First-principles data

Compound, Symmetry, Case, Method, Remark, Result, observed
Zn₇S₂Se₅, Cm, -, HSE06, -, computed largest E_g near the Fermi energy 2.488 eV; computed energy separation between the highest filled and lowest empty states 2.488 eV, -
Ba₂LaTaO₆, R3̄, "K_La center, 1/4 substitution", r2SCAN, -, computed largest E_g near the Fermi energy 4.150 eV; computed energy separation between the highest filled and lowest empty states 0.000 eV, -
γ-Ba₄Ta₂O₉, P6₃/m, "Hf_Ta center, 1/4 substitution", WC, -, computed largest E_g near the Fermi energy 4.045 eV; computed energy separation between the highest filled and lowest empty states 0.000 eV, -
In₄Al₃Sb₇, Imm2, "neutral V_In center (site 2 of 2), 28 atoms/cell", HSE06, -, computed largest E_g near the Fermi energy 0.529 eV; computed energy separation between the highest filled and lowest empty states 0.000 eV, -
CaZrTi₂O₇, C2, "neutral Oᵢ center, 33 atoms/cell", DSH, -, computed largest E_g near the Fermi energy 6.993 eV; computed energy separation between the highest filled and lowest empty states 6.993 eV, -
Cd₃Zn₅S₄Se₄, P3m1, -, PBEsol0, -, computed largest E_g near the Fermi energy 2.347 eV; computed energy separation between the highest filled and lowest empty states 2.347 eV, -
stannite Cu2ZnGeS4, I-42m, -, PBEsol, -, computed largest E_g near the Fermi energy 0.440 eV; computed energy separation between the highest filled and lowest empty states 0.440 eV, "band gap 2.25 eV (stannite, 300 K, direct)"
Pb7S6Te, R-3m, -, LAK, -, computed largest E_g near the Fermi energy 1.141 eV; computed energy separation between the highest filled and lowest empty states 1.141 eV, -
CuTa₂O₆, Immm, -, HSE06, doubtful, computed largest E_g near the Fermi energy 3.017 eV, CuTa2O6 (phase not stated): band gap 2.4 eV
Cs₂CdS₂, Ibam, -, HISS, -, computed largest E_g near the Fermi energy 3.701 eV; computed energy separation between the highest filled and lowest empty states 3.701 eV, -
GeSi₂, P2/m, -, DD-RSH-CAM, -, computed largest E_g near the Fermi energy 0.977 eV; computed energy separation between the highest filled and lowest empty states 0.977 eV, -
Hg₂Zn₂STe₃, Cm, "Cd_Zn center (next to 4 Te), 1/8 substitution", HISS, -, computed largest E_g near the Fermi energy 0.896 eV; computed energy separation between the highest filled and lowest empty states 0.896 eV, -
Cd₃SSe₂, P6₃mc, -, r2SCAN0, -, computed largest E_g near the Fermi energy 2.585 eV; computed energy separation between the highest filled and lowest empty states 2.585 eV, -
Ca₂MgSe₃, Immm, "S_Se center (site 2 of 2), 1/15 substitution", HSE06, -, computed largest E_g near the Fermi energy 3.276 eV; computed energy separation between the highest filled and lowest empty states 3.276 eV, -
In7Te10, R32, "Ni substituting for Te (site 5 of 5), 1 in 20", HSE06, -, computed largest E_g near the Fermi energy 1.190 eV; computed energy separation between the highest filled and lowest empty states 1.190 eV, -
BaGaAlS₄, P4/nbm, "neutral Gaᵢ center, 28 atoms/cell", r2SCAN+D3(BJ), -, computed largest E_g near the Fermi energy 2.617 eV; computed energy separation between the highest filled and lowest empty states 0.000 eV, -